Within DFT (LDA), InGa2As3 [Cm, no. 8] (remark: doubtful: it includes the strain energy of another functional's geometry) is found to have a relative energy taking the Pm atomic ordering with 50% unlike-species pairs as zero of 6.417 meV/atom.